First-principles data

Within rev-vdW-DF2//r2SCAN+rVV10, the etch step (*NH)SiF3 + HF(g) + H2O(g) → *NH2 + H2O(g) + SiF4(g) (HF breaking the last Si-N back bond, with H2O as the proton's relay) on hydroxylated α-cristobalite SiO2(101) (4.9 OH/nm², single silanols) (simulation cell of 1.63 nm²) (remark: not checked against measurements; the reference surface relaxed to a lower form) is found to have a co-adsorption energy of both molecules before reaction (negative if bound) of -1.15 eV, a reaction energy (from the separated reactants to the separated products) of -0.54 eV and a reaction energy (from the separated reactants to the adsorbed products, before desorption) of -1.16 eV.